Computed values

Q: What does r2SCAN meta-GGA give for thallium(III) selenide (010) in C2/c, #15 (6.3 Å film)?
A: The calculated E_gap is 1.04 eV.

Q: What does r2SCAN meta-GGA give for a neutral oxygen vacancy (site 2 of 5) in Y6TaNbO14 in C2/m, #12 (44-atom cell, from the pure elements)?
A: The energy of formation is 5.83 eV.

Q: What does DFT (PBEsol) give for FePd4Ni7 in P2/m, #10?
A: The atomic volume is 12.0 A^3/atom.

Task: estimate the r2SCAN meta-GGA result for neutral interstitial oxygen in Ba4Au3Al in Pmm2, #25 (32-atom cell).
Answer: maximum host-atom displacement Δr_max 0.178 angstrom

Task: estimate the r2SCAN+rVV10 result for phosphorus at the oxygen position (site 6 of 7) in PbZr3O7 in P2_1/m, #11 (1 in 28) (remark: doubtful: it includes the strain energy of another functional's geometry).
Answer: energy of substitution 8.15 eV

Task: estimate the r2SCAN meta-GGA result for P substituting for N in Co3N in P6322 (1 in 6) (remark: doubtful).
Answer: energy of substitution 0.12 eV

Task: estimate the PET-OMat-S (machine-learned potential) result for Ir5Pt in Cmmm, #65.
Answer: formation energy from the elements 0.04 eV atom⁻¹

Task: estimate the r2SCAN meta-GGA result for iridium at the niobium position in A15 Nb3Au (1 in 24).
Answer: a-axis lattice constant 5.203 angstrom, average bond length at the dopant site (14 nearest neighbors) 3.001 angstrom and ΔV_atom/V_atom -0.801 %

Q: What does PET-OMat-S (machine-learned potential) give for Mn2Hf2ZrS8 in C2, #5?
A: The atomic volume is 21.6 A^3/atom.

Task: estimate the evGW0@r2SCAN result for Ge substituting for Si (site 8 of 10) in SnSi5 in P1 (1 in 30).
Answer: calculated largest spacing between adjacent energy levels near the Fermi level 0.595 eV and calculated HOMO-LUMO gap 0.595 eV

Task: estimate the HSE06 hybrid DFT result for DyCuSn in P6_3mc, #186.
Answer: total magnetic moment per atom 1.68 μ_B/atom

Q: What does r2SCAN meta-GGA give for platinum at the titanium position in titanium monosulfide in P6_3/mmc, #194 (1 in 18)?
A: The energy of substitution is 3.25 eV.

Q: What does r2SCAN meta-GGA give for the (010) surface of Zr2CoSi2 in C2/m (3.8 Å film)?
A: The calculated E_gap is 0.00 eV.

Task: estimate the HSE06 hybrid DFT result for Sb substituting for Se in stannite Cu2ZnGeSe4 in I-42m (1 in 16).
Answer: calculated HOMO-LUMO gap 0.000 eV

Q: What does HSE06 hybrid DFT give for Sc2TeSe (11-20) in P6_3/mmc, #194 (5.8 Å film)?
A: The calculated E_gap is 0.00 eV.

Q: What does HSE06 hybrid DFT give for BaAg5Ga2 in Immm, #71?
A: The density of states within about 0.2 eV of the Fermi energy is 0.374 states/eV per atom.

Task: estimate the DFT (PBEsol) result for Rb4In4PoTe3 in Cm, #8.
Answer: formation energy from the elements -0.61 eV atom⁻¹

Q: What does DFT (PBEsol) give for neutral interstitial carbon in ZnIr2Sn2 in P-3m1, #164 (30-atom cell, from the pure elements) (remark: doubtful)?
A: The energy of formation is 2.58 eV.

Q: What does DFT (PBEsol) give for the (11-20) surface of Ba2SnTe3 in P-3m1 (4.8 Å film)?
A: The CBM depth below vacuum is 2.30 eV.

Q: What does DFT (PBEsol) give for Au3InSb2 in I4/mmm, #139?
A: The atomic volume is 22.5 A^3/atom.

Task: estimate the HSE06 hybrid DFT result for Bi substituting for Sn in Y2SnTe4 in P-1 (1 in 5) (remark: doubtful: the cell isn't fully relaxed).
Answer: energy of substitution 0.92 eV

Task: estimate the HSE06 hybrid DFT result for a neutral carbon vacancy (next to 2 Fe) in Y2FeC2 in C2/m, #12 (30-atom cell).
Answer: density of states within about 0.4 eV of the Fermi energy 0.292 states/eV per atom, spin polarization near EF -20.64 %, total magnetization of the cell 13.23 μB and maximum local spin moment 3.019 μB

Q: What does HSE06 hybrid DFT give for neutral zirconium on the zinc site in ZrCo2Zn in P4/mmm, #123 (32-atom cell, from the pure elements) (remark: doubtful: it includes the strain energy of another functional's geometry)?
A: The energy of formation is 0.02 eV.

Q: What does MACE-MPA-0 (machine-learned potential) give for a neutral Sc interstitial in Sc6PtBi2 in P31m (27-atom cell, from the pure elements)?
A: The energy of formation is 2.32 eV.

Q: What does PET-OMat-S (machine-learned potential) give for KMgZn3Bi3 in R3m, #160?
A: The bulk elastic modulus is 22 GPa.

Q: What does DFT (PBEsol) give for Si substituting for Al in LaAlGe in P63/mmc (1 in 12)?
A: The energy of substitution is 0.18 eV.

Task: estimate the r2SCAN meta-GGA result for CeIr2Ge2 in P4/nmm, #129.
Answer: total magnetic moment per atom 0.16 μ_B/atom

Task: estimate the r2SCAN meta-GGA result for Ti2Co3NiAl10 in Amm2, #38.
Answer: calculated E_gap 0.00 eV

Q: What does r2SCAN meta-GGA give for the (001) surface of MnSbSe2Br in Pnma (12.7 Å film) (remark: not the ground state)?
A: The total magnetic moment per atom is 1.00 μ_B/atom.

Q: What does DFT (PBEsol) give for oxygen at the nitrogen position (next to 3 Hf and 3 Mo) in HfZrMoN3 in P6_3mc, #186 (1 in 24)?
A: The density of states within about 0.4 eV of the Fermi energy is 0.457 states/eV per atom.

Task: estimate the DFT (PBEsol) result for a neutral As-on-P antisite in Ga2Al3PAs4 in R3m (70-atom cell, from the pure elements).
Answer: energy of formation 0.13 eV

Task: estimate the r2SCAN meta-GGA result for SrCa6Mg2 in P4/mmm.
Answer: a-axis lattice constant 5.322 angstrom and c-axis length 13.05 angstrom